Simulation summary

[DFT (r2SCAN)] Mg4Pt7Ge6 [Im-3m]: modulus of rigidity (G) = 65.7 GPa, Young's modulus = 171 GPa, lateral contraction ratio ν = 0.30, calculated density = 11.4 g/cm^3, bulk modulus of elasticity = 145 GPa, Ranganathan–Ostoja-Starzewski anisotropy index = 0.00
[r2SCAN+rVV10] Ba2CaSe3 [P-3m1]: modulus of rigidity (G) = 25.9 GPa, Young's modulus = 65.0 GPa, lateral contraction ratio ν = 0.25, calculated density = 4.71 g/cm^3, bulk modulus of elasticity = 44.1 GPa, Ranganathan–Ostoja-Starzewski anisotropy index = 0.83
[DFT (r2SCAN)] ScMg2Ag3 [P4/mmm]: modulus of rigidity (G) = 23.7 GPa, Young's modulus = 64.1 GPa, lateral contraction ratio ν = 0.35, calculated density = 6.17 g/cm^3, bulk modulus of elasticity = 72.2 GPa, Ranganathan–Ostoja-Starzewski anisotropy index = 8.2
[DFT (r2SCAN)] SrZnO2 (strontium zinc oxide) [Pnma]: modulus of rigidity (G) = 54.6 GPa, Young's modulus = 139 GPa, lateral contraction ratio ν = 0.28, calculated density = 5.59 g/cm^3, bulk modulus of elasticity = 103 GPa, Ranganathan–Ostoja-Starzewski anisotropy index = 0.61
[r2SCAN+rVV10] InBi [P63mc]: modulus of rigidity (G) = 16.1 GPa, Young's modulus = 42.4 GPa, lateral contraction ratio ν = 0.32, calculated density = 7.11 g/cm^3, bulk modulus of elasticity = 38.3 GPa, Ranganathan–Ostoja-Starzewski anisotropy index = 0.32
[DFT (r2SCAN)] Y4RhIn3 [P4/mmm]: modulus of rigidity (G) = 29.2 GPa, Young's modulus = 76.9 GPa, lateral contraction ratio ν = 0.32, calculated density = 6.71 g/cm^3, bulk modulus of elasticity = 69.9 GPa, Ranganathan–Ostoja-Starzewski anisotropy index = 1.1
[DFT (r2SCAN)] Zr4GaC2Sb [P-6m2]: modulus of rigidity (G) = 77.7 GPa, Young's modulus = 196 GPa, lateral contraction ratio ν = 0.26, calculated density = 6.89 g/cm^3, bulk modulus of elasticity = 137 GPa, Ranganathan–Ostoja-Starzewski anisotropy index = 0.14
[r2SCAN+rVV10] CrSiS3 [R-3]: modulus of rigidity (G) = 26.0 GPa, Young's modulus = 64.8 GPa, lateral contraction ratio ν = 0.25, calculated density = 3.10 g/cm^3, bulk modulus of elasticity = 32.0 GPa, Ranganathan–Ostoja-Starzewski anisotropy index = 6.6